According to r²SCAN, Ca8 In2 Rh1 (C2/m) has a rhodium 4d occupation number per atom of 9.1, an occupied Rh 4d band center relative to the Fermi level of -1.80 eV, an indium 5s occupation number per atom of 1.7, an occupied In 5s band center relative to the Fermi level of -5.20 eV, an indium 5p occupation number per atom of 3.8 and an occupied In 5p band center relative to the Fermi level of -1.12 eV.
According to r²SCAN, Fe1 Pt9 V2 (P4/mmm) has a vanadium 3d occupation number per atom of 3.7, an occupied V 3d band center relative to the Fermi level of -2.40 eV, an iron 3d occupation number per atom of 6.3, an occupied Fe 3d band center relative to the Fermi level of -4.32 eV, a platinum 5d occupation number per atom of 9.0 and an occupied Pt 5d band center relative to the Fermi level of -3.86 eV.
At the r²SCAN level, Co2 Fe1 Ti3 (P4/mmm) shows a titanium 3d occupation number per atom of 2.9, an occupied Ti 3d band center relative to the Fermi level of -2.30 eV, an iron 3d occupation number per atom of 6.9, an occupied Fe 3d band center relative to the Fermi level of -2.00 eV, a cobalt 3d occupation number per atom of 7.8 and an occupied Co 3d band center relative to the Fermi level of -2.59 eV.
At the r²SCAN level, CsRb2AgF4 (Cmcm) shows a fluorine 2p occupation number per atom of 5.8 and a fluorine 2p band centre (filled states only, valence band top at zero) of -2.01 eV.
According to r²SCAN, Cs2 In2 O16 Te6 (P1̄) has a cesium 5p occupation number per atom of 6.0, a cesium 5p band centre (filled states only, valence band top at zero) of -6.00 eV, an indium 5s occupation number per atom of 0.5, an indium 5s band centre (filled states only, valence band top at zero) of -5.24 eV, an indium 5p occupation number per atom of 0.8 and an indium 5p band centre (filled states only, valence band top at zero) of -3.71 eV.
According to r²SCAN, Ga1 In1 Sn1 (Fmmm) has a gallium 4p occupation number per atom of 2.0, an occupied Ga 4p band center relative to the Fermi level of -4.21 eV, a tin 5s occupation number per atom of 1.6, an occupied Sn 5s band center relative to the Fermi level of -6.38 eV, a tin 5p occupation number per atom of 2.1 and an occupied Sn 5p band center relative to the Fermi level of -3.27 eV.
At the r²SCAN+rVV10 level, Ag1 Bi2 Cs1 O4 (C2/m) shows a bismuth 6p occupation number per atom of 1.5, a bismuth 6p band centre (filled states only, valence band top at zero) of -3.35 eV, an oxygen 2p occupation number per atom of 5.0 and an oxygen 2p band centre (filled states only, valence band top at zero) of -2.45 eV.
According to r²SCAN+rVV10, Bi2 Pd1 Sr6 (P6̄2m) has a palladium 4d occupation number per atom of 9.7, an occupied Pd 4d band center relative to the Fermi level of -2.63 eV, a bismuth 6s occupation number per atom of 1.9, an occupied Bi 6s band center relative to the Fermi level of -10.85 eV, a bismuth 6p occupation number per atom of 4.9 and an occupied Bi 6p band center relative to the Fermi level of -2.35 eV.
At the r²SCAN level, Ru1 Sc1 Zr2 (Immm) shows a scandium 3d occupation number per atom of 1.7, an occupied Sc 3d band center relative to the Fermi level of -1.62 eV, a zirconium 4d occupation number per atom of 3.1, an occupied Zr 4d band center relative to the Fermi level of -1.86 eV, a ruthenium 4d occupation number per atom of 7.4 and an occupied Ru 4d band center relative to the Fermi level of -2.53 eV.
At the r²SCAN level, Co3 H1 Ti1 (Pm3̄m) shows a titanium 3d occupation number per atom of 2.9, an occupied Ti 3d band center relative to the Fermi level of -2.47 eV, a cobalt 3d occupation number per atom of 7.9, an occupied Co 3d band center relative to the Fermi level of -2.06 eV, a hydrogen 1s occupation number per atom of 1.2 and an occupied H 1s band center relative to the Fermi level of -8.58 eV.
According to r²SCAN+rVV10, Au1 Ca1 Te3 Y1 (C2/m) has an yttrium 4d occupation number per atom of 1.9, a gold 5d occupation number per atom of 9.7, an occupied Au 5d band center relative to the Fermi level of -4.54 eV, a tellurium 5s occupation number per atom of 1.8, an occupied Te 5s band center relative to the Fermi level of -11.47 eV and a tellurium 5p occupation number per atom of 4.8.
At the r²SCAN level, Ba2 Ni1 Rh3 Sn4 (P4̄m2) shows a barium 5p occupation number per atom of 6.0, an occupied Ba 5p band center relative to the Fermi level of -13.31 eV, a nickel 3d occupation number per atom of 9.0, an occupied Ni 3d band center relative to the Fermi level of -1.52 eV, a rhodium 4d occupation number per atom of 8.6 and an occupied Rh 4d band center relative to the Fermi level of -2.14 eV.
According to r²SCAN, SrAg2GaGe (I4mm) has a germanium 4s occupation number per atom of 1.5, an occupied Ge 4s band center relative to the Fermi level of -8.50 eV, a germanium 4p occupation number per atom of 3.5 and an occupied Ge 4p band center relative to the Fermi level of -2.44 eV.
According to r²SCAN+U, Ba2CaCoV2F14 (C2/c) has a fluorine 2p occupation number per atom of 5.7 and a fluorine 2p band centre (filled states only, valence band top at zero) of -4.69 eV.
At the r²SCAN level, Al1 Co1 Cu1 V1 (F4̄3m) shows a vanadium 3d occupation number per atom of 4.0, an occupied V 3d band center relative to the Fermi level of -2.22 eV, a cobalt 3d occupation number per atom of 7.9, an occupied Co 3d band center relative to the Fermi level of -2.40 eV, a copper 3d occupation number per atom of 9.7 and an occupied Cu 3d band center relative to the Fermi level of -3.92 eV.
According to r²SCAN, Ru1 Sb1 Sc1 (P6̄2m) has a scandium 3d occupation number per atom of 1.9, an occupied Sc 3d band center relative to the Fermi level of -2.30 eV, a ruthenium 4d occupation number per atom of 7.6, an occupied Ru 4d band center relative to the Fermi level of -2.16 eV, an antimony 5s occupation number per atom of 1.4 and an occupied Sb 5s band center relative to the Fermi level of -10.52 eV.